ZrPt₂S₅Se (P3m1) by rVV10 => elastic stiffness c44 17.05 GPa, Poisson's ratio (Hill) 0.239
Pb₃ZnSeTe₃ (Cm) by r²SCAN => formation energy from the elements -0.49 eV per atom
CdHg₂Zn₂Se₅ (R3m) by r²SCAN => frequency of the lowest Γ-point optical mode (negative values denote imaginary frequencies) 18.41 cm-1
CsInBr2 (R-3m) by HSE => theoretical smallest direct gap 3.685 eV
InGa2P2As (I-4m2), +1.2% biaxial strain in the (001) plane by optB88-vdW => volume per atom 23.8 A^3/atom
La₆IrO₁₂ (R-3) by r²SCAN => theoretical band gap 1.12 eV
Ba₂NiHg (R3m), fixed Ba₂NiZn cell by r²SCAN (remark: without LO-TO splitting) => maximum zone-center phonon frequency (no LO-TO splitting) 188 cm-1
In₃GaTe₂SeS (Cm) by HSE06+D3(BJ) => theoretical band gap 1.13 eV
FePt₂Ni (P4/mmm), ε_biax = +1% in the (001) plane, all other strains zero by LDA => average DOS within approximately ±0.2 eV of the Fermi level 1.073 states/eV per atom, Fermi-surface average of v_F 2.828 10⁵ m/s, degree of spin polarisation around E_F -55.36 %, maximum site-projected spin moment 2.975 Bohr magnetons, elastic strain energy 4.464 meV atom⁻¹, mean in-plane stress (negative in compression) 5.621 GPa
PtPd (Pmmn) by HSEsol => average DOS within approximately ±0.2 eV of the Fermi level 1.132 states/eV per atom, Fermi-surface average of v_F 4.661 10⁵ m/s
MnV2S6 (C2/m) by rVV10+SOC (remark: doubtful) => total magnetic moment per atom 0.10 μB per atom
HfPtCu₂ (P4/mmm) by HSE => volume per atom 15.4 A^3/atom
Li₂Ag₂TiS₄ (I-42m) by rev-vdW-DF2 (remark: doubtful) => electron band mass 0.72 m_e
Zr3AuN (Pm-3m) by MACE-MPA-0 (machine-learned potential) => volume per atom 17.6 A^3/atom
CsRbH₄N₂ (Pm) by RPA@r2SCAN (remark: doubtful: it includes the strain energy of another functional's geometry) => formation energy from the elements -0.34 eV per atom
Ta₃RuN₄ (P-3m1), fixed Mo₃RuN₄ cell by GGA-PBEsol => ρ(300 K) 48.4 μΩ-cm
BaO (P63mc) by GGA-PBEsol => frequency of the lowest Γ-point optical mode (negative values denote imaginary frequencies) 40.54 cm-1, mean electronic dielectric constant ε_∞ 3.981, directionally averaged long-wavelength refractive index 1.995, birefringence Δn (n_e − n_o) 0.050 [experiment: BaO (Fm-3m): electronic permittivity = 3.9 (square of refractive index), refractive index = 1.98 (at 589 nm, made by fusion)]
Cd₃Au₂Zn (P4/mmm) by r²SCAN => ρ_calc 11.80 g/cm3, mean NN distance 2.889 Å, length of lattice vector a 3.568 Å, c lattice constant 8.807 Å, mean bond length between the Cd site and its 14 nearest neighbours 3.107 Å
CoNiTe2O2 (P4mm) by GGA-PBEsol => total magnetic moment per atom 0.10 μB per atom
CaGaH₅ (P2₁) by RPA@r2SCAN (remark: doubtful: it includes the strain energy of another functional's geometry) => formation energy from the elements -0.21 eV per atom
HfPd₆Zn (P4/mmm), ε_biax = +1.5% in the (001) plane, all other strains zero by HISS => theoretical band gap 0.00 eV
YPtSn (P6₃mc) by HSE => theoretical band gap 0.00 eV
Rb₂Sb₂STeSe₂ (P1) by GGA-PBEsol (remark: doubtful) => directionally averaged hole effective mass (harmonic mean) 2.134 m_e
TiRhCu₂ (I4/mmm) by HSE (remark: doubtful: differences from other cells or methods may come from unequal k-meshes, smearings or other settings; without LO-TO splitting) => maximum zone-center phonon frequency (no LO-TO splitting) 251 cm-1